Simulation summary

r2SCAN+rVV10 predicts that the neutral point defect O_{i} in ScMnRh6 (Pmmm) (supercell of 32 atoms) has a near-Fermi-level density of states (DOS, window half-width ≈ 0.4 eV) of 0.948 states/eV per atom, a net μ_spin per cell of 0.001 Bohr magnetons and a maximum atom-resolved spin moment of 3.815 Bohr magnetons.
N12 gives the neutral point defect V_{La} in La2AgAu3Sn4 (P-4m2) (supercell of 30 atoms) a near-Fermi-level density of states (DOS, window half-width ≈ 0.4 eV) of 0.496 states/eV per atom.
PBEsol gives the neutral point defect V_{Ge} (site 3 of 4) in Sn7Ge4Si (P3m1) (supercell of 36 atoms) a near-Fermi-level density of states (DOS, window half-width ≈ 0.4 eV) of 0.262 states/eV per atom.
r2SCAN+SOC gives the neutral point defect V_{Sb} (4-fold site) in Sr2Ir4GeSb3 (P-4m2) (supercell of 30 atoms) (remark: doubtful: the average over energy may be far from the value at the Fermi level itself, and can even change the other way) a near-Fermi-level density of states (DOS, window half-width ≈ 0.4 eV) of 0.487 states/eV per atom.
vdW-DF-C09 predicts that Sr substituting for Ca (8-fold site) in Ca4MgAg5 (P4/mmm) (1 in 16) has a near-Fermi-level density of states (DOS, window half-width ≈ 0.4 eV) of 0.558 states/eV per atom.
HSEsol predicts that La2Pd3ZnGe4 (C222) has a near-Fermi-level density of states (DOS, window half-width ≈ 0.4 eV) of 0.330 states/eV per atom.
r2SCAN+SOC gives the neutral point defect V_{La} (site 2 of 2) in La3Rh9P2 (P-3m1) (supercell of 28 atoms) a near-Fermi-level density of states (DOS, window half-width ≈ 0.4 eV) of 0.773 states/eV per atom.
N12 predicts that rutile-type IrO2 has a near-Fermi-level density of states (DOS, window half-width ≈ 0.4 eV) of 0.497 states/eV per atom.
r2SCAN+SOC gives the point defect Ga_{Al} in NbAuAl (P-6m2) (1/12 substitution) a near-Fermi-level density of states (DOS, window half-width ≈ 0.4 eV) of 0.582 states/eV per atom.
HSEsol predicts that the point defect Hf_{Zr} (10-fold site) in Zr2CuSi4 (Cmcm) (dopant: Hf, 25%) has a near-Fermi-level density of states (DOS, window half-width ≈ 0.4 eV) of 0.211 states/eV per atom.
PBEsol predicts that NiPdTi2 (Pm) has a near-Fermi-level density of states (DOS, window half-width ≈ 0.4 eV) of 1.096 states/eV per atom.
PBEsol gives Ti3Sb (I4/mmm) a near-Fermi-level density of states (DOS, window half-width ≈ 0.4 eV) of 1.284 states/eV per atom, a spin polarisation near the Fermi level of 2.58 % and a maximum atom-resolved spin moment of 0.361 Bohr magnetons.
HSE06 predicts that the point defect Zn_{Pt} (site 1 of 4) in CoPt4Ni3Si8 (Pm) (1/8 substitution) has a near-Fermi-level density of states (DOS, window half-width ≈ 0.4 eV) of 0.202 states/eV per atom.
PBEsol gives TaPt (Pmma) a near-Fermi-level density of states (DOS, window half-width ≈ 0.4 eV) of 0.755 states/eV per atom.
PBEsol predicts that the neutral point defect Vac_{Ti} in Ti2VAu (P42/mmc) (supercell of 32 atoms) has a near-Fermi-level density of states (DOS, window half-width ≈ 0.4 eV) of 1.119 states/eV per atom, a spin polarisation near the Fermi level of 0.65 %, a net μ_spin per cell of 0.924 Bohr magnetons and a maximum atom-resolved spin moment of 0.311 Bohr magnetons.
HSE06 gives the point defect Nb_{V} in VSiSb (P4/nmm) (1/8 substitution) a near-Fermi-level density of states (DOS, window half-width ≈ 0.4 eV) of 0.149 states/eV per atom.
PBEsol predicts that a neutral La interstitial in CaLa2CSn (P4/mmm) (30-atom cell) has a near-Fermi-level density of states (DOS, window half-width ≈ 0.4 eV) of 0.495 states/eV per atom.
AM05 predicts that MnAu8Cu2 (C2/m) has a near-Fermi-level density of states (DOS, window half-width ≈ 0.4 eV) of 0.307 states/eV per atom, a spin polarisation near the Fermi level of -8.34 % and a maximum atom-resolved spin moment of 3.943 Bohr magnetons.
N12 gives the point defect Si_{C} (site 4 of 4) in Ta7VC8 (P-1) (1/16 substitution) a near-Fermi-level density of states (DOS, window half-width ≈ 0.4 eV) of 0.344 states/eV per atom.
LDA gives Bi substituting for Ge (next to 1 Ge and 3 Sn) in Sn5Ge5Si2 (Pm) (1 in 10) a near-Fermi-level density of states (DOS, window half-width ≈ 0.4 eV) of 0.174 states/eV per atom.
r2SCAN predicts that the neutral point defect V_{N} (next to 3 Hf and 3 Y) in Y5Hf3N8 (R-3m) (supercell of 32 atoms) has a near-Fermi-level density of states (DOS, window half-width ≈ 0.4 eV) of 0.218 states/eV per atom.
PBEsol predicts that the point defect Cu_{Au} in LaYAuZn (F-43m) (1/8 substitution) has a near-Fermi-level density of states (DOS, window half-width ≈ 0.4 eV) of 0.942 states/eV per atom.
r2SCAN predicts that the point defect Hf_{Ta} (site 3 of 3) in TiTaC2 (P4mm) (1/12 substitution) has a near-Fermi-level density of states (DOS, window half-width ≈ 0.4 eV) of 0.267 states/eV per atom.
BEEF-vdW gives Pd substituting for Ag (next to 10 Ag and 2 Pt) in PtAg8 (I4/mmm) (1 in 24) a near-Fermi-level density of states (DOS, window half-width ≈ 0.4 eV) of 0.272 states/eV per atom.
r2SCAN gives Na substituting for Ag in Pd2AgTe4 (Fd-3m) (1 in 8) a near-Fermi-level density of states (DOS, window half-width ≈ 0.4 eV) of 0.559 states/eV per atom.
HSE06 gives Y2Pd2Ga3 (C2/m) a near-Fermi-level density of states (DOS, window half-width ≈ 0.4 eV) of 0.449 states/eV per atom.
r2SCAN+SOC gives the neutral point defect V_{Bi} (site 3 of 3) in Ba2CaPd3Bi4 (P-4m2) (supercell of 30 atoms) a near-Fermi-level density of states (DOS, window half-width ≈ 0.4 eV) of 0.441 states/eV per atom.
r2SCAN gives the point defect Sn_{Zn} in Y2ZnAl (Amm2) (1/6 substitution) a near-Fermi-level density of states (DOS, window half-width ≈ 0.4 eV) of 0.864 states/eV per atom.
r2SCAN gives the neutral point defect V_{Si} (next to 5 Si, 4 Ti and 1 W) in Ti3WSi8 (C222) (supercell of 24 atoms) a near-Fermi-level density of states (DOS, window half-width ≈ 0.4 eV) of 0.354 states/eV per atom.
HSE06 gives the neutral point defect V_{Pt} (next to 1 P) in Y2Pt6P (C2/m) (supercell of 36 atoms) a near-Fermi-level density of states (DOS, window half-width ≈ 0.4 eV) of 0.316 states/eV per atom.
PBEsol gives Y3PtPd2Sn3 (P31m) a near-Fermi-level density of states (DOS, window half-width ≈ 0.4 eV) of 0.379 states/eV per atom.
LDA predicts that the point defect P_{S} (6-fold site) in Nb6SnS8 (P-3) (1/16 substitution) has a near-Fermi-level density of states (DOS, window half-width ≈ 0.4 eV) of 0.401 states/eV per atom.